crystal, space group, functional, mean atomic volume [A^3/atom]
ZrTi2PdO, Cmcm, r2SCAN, 14.7